First-principles data

- wurtzite Al0.83Sc0.17N with Gd on 16.7% of the cation sites, stress-free, one quasi-random Al32Sc8Gd8N48 cell: r2SCAN+rVV10 longitudinal sound speed along c at open circuit 7.74 km/s
- wurtzite Al₀.₇₅Sc₀.₂₅N alloyed with Lu at 8.33% of the cation sites, fully relaxed, single Al₃₂Sc₁₂Lu₄N₄₈ SQS: HSE06 longitudinal sound speed along c at open circuit 8.12 km/s
- wurtzite AlN with In on 33.3% of the cation sites, stress-free, one quasi-random Al32In16N48 cell: PBEsol longitudinal sound speed along c at open circuit 8.24 km/s
- wurtzite AlN alloyed with Lu at 41.7% of the cation sites, fully relaxed, single Al₂₈Lu₂₀N₄₈ SQS: HSE06 longitudinal sound speed along c at open circuit 6.01 km/s
- Mg-Si co-doped wurtzite Al₀.₇₅Sc₀.₂₅N with 2.08% Mg and 2.08% Si on the cation sites, fully relaxed, single Al₃₄Sc₁₂SiMgN₄₈ SQS: HSE06 longitudinal sound speed along c at open circuit 9.39 km/s
- Mg-Si co-doped wurtzite GaN with 4.17% Mg and 4.17% Si on the cation sites, fully relaxed, single Ga₄₄Mg₂Si₂N₄₈ SQS: HSE06 (remark: not checked against measurements) longitudinal sound speed along c at open circuit 8.26 km/s
- Ga-La co-doped wurtzite AlN with 8.33% Ga and 8.33% La on the cation sites, fully relaxed, single Al₄₀Ga₄La₄N₄₈ SQS: r2SCAN+rVV10 longitudinal sound speed along c at open circuit 9.43 km/s
- wurtzite Al₀.₇₅Sc₀.₂₅N doped with O (6.25% of anion sites), charge-compensated by cation vacancies (2.08% of cation sites), (0001) film, +1% epitaxial strain, one Al₃₅Sc₁₂N₄₅O₃ SQS supercell: r2SCAN (remark: not checked against measurements) longitudinal sound speed along c at open circuit 9.18 km/s
- wurtzite GaN with In on 8.33% of the cation sites, (0001) film at -1% biaxial strain, one quasi-random Ga44In4N48 cell: r2SCAN (remark: not checked against measurements) longitudinal sound speed along c at open circuit 7.99 km/s
- Mg-Ge co-doped wurtzite AlN with 12.5% Mg and 12.5% Ge on the cation sites, fully relaxed, single Al₃₆Mg₆Ge₆N₄₈ SQS: r2SCAN+rVV10 longitudinal sound speed along c at open circuit 10.19 km/s
- wurtzite AlN with Zn on 16.7% of the cation sites and Zr on 16.7% of the cation sites, (0001) film at +2% biaxial strain, one quasi-random Al32Zn8Zr8N48 cell: LDA (remark: not checked against measurements) longitudinal sound speed along c at open circuit 8.02 km/s
- wz-AlN with Hf and compensating vacancies on 6.25% and 2.08% of the cation lattice sites, respectively, (0001) film, +3% epitaxial strain, one Al₄₄Hf₃N₄₈ SQS supercell: LDA (remark: not checked against measurements) longitudinal sound speed along c at open circuit 8.65 km/s